{"compound": "sample 6 of the contact of amorphous Ti0.50(Si,Ge)0.50 on Si0.5Ge0.5 with Ge replaced by P at plane 4, site 3 (1 Ge and 3 Si neighbours)", "method": "HSE06 + spin-orbit coupling", "segregation energy from the bulk [eV]": -0.72, "shift of the electron barrier [eV]": -0.640}
{"compound": "Si hopping along Si³⁺-O-Si⁴⁺ in amorphous SiO2 with an oxygen vacancy (across 4: Si-O-Si 119°)", "method": "HSE06 (VASP, on a learned potential's structure, mesh: 2)", "energy change in the hop [eV]": -0.430}
{"compound": "S_Si at the a-Ti0.50Si0.50/Si contact (sample 11, plane 2, site 3, neighbours: 3 Ti, 3 Si)", "method": "r²SCAN (our DFT code, on VASP's structure, force limit: 0.01)", "segregation energy from the bulk [eV]": -2.29, "shift of the electron barrier [eV]": -0.021}
{"compound": "O–Hf–NH migration pathway of carbon around site 9 at the interface between Si(110) and SiO2 with Hf in place of Si⁴⁺ and NH in place of O (model A, Si–O–Si angles of 129° and 177°)", "method": "PET-MAD (a learned potential)", "energy change in the hop [eV]": -3.75}